First-principles data

r2SCAN gives half-Heusler ZrIrAs in F-43m a formation enthalpy of -1.07 eV atom⁻¹.

r²SCAN+rVV10 predicts that Ge2As2Se5 in P-3m1 has a formation enthalpy of -0.13 eV atom⁻¹.

r²SCANh gives La11In8Ga12HfO48 in F222 (without spin polarization) a formation enthalpy of -2.70 eV atom⁻¹.

r2SCAN gives MgCr2Se4 in Fd-3m a formation enthalpy of -1.03 eV atom⁻¹.